{"formula": "bare W(110)", "case": "reaction Hf(MeCp)2Me(OMe) → C14H19HfO* + H* (by C-H scission; Hf(MeCp)2Me(OMe) = methoxo(methyl)bis(methylcyclopentadienyl)hafnium) at a full inhibitor layer of butanethiol (bound by BuSH → C4H9S* + ½ H2; 6.1 per nm²), 1.48 nm² cell, gas at 10 Pa", "xc": "transition-state theory on rev-vdW-DF2//r²SCAN+rVV10", "remark": "not checked against measurements; from a constrained structure, not a true saddle; with estimated vibrations", "Arrhenius activation energy of the reaction from the adsorbed state at 250 °C [eV]": 7.58, "log10 of the surface reaction rate constant relative to the adsorbed state, k in s⁻¹, T = 250 °C": -62.4, "log10 of the reaction probability per impingement at T = 250 °C": -77.5}
{"formula": "pristine Ru(0001)", "case": "reaction HfCl4 → HfCl3* + Cl* at a full inhibitor layer of 1-hexene (bound by BuCHCH2 → C6H11* + ½ H2; 4.4 per nm²), 1.57 nm² cell", "xc": "r²SCAN+rVV10", "remark": "the inhibitors move aside, over an unknown barrier", "atoms-in-molecules (AIM) charge of the reacting Hf atom at the transition state [e]": 2.15, "atoms-in-molecules (AIM) charge of the reacting Cl atom at the transition state [e]": -0.48}